First-principles data

Formula  Space group  Functional  Bulk elastic modulus [GPa]
ZrNiAuAl  P-3m1  PET-OMat-S (machine-learned potential)  138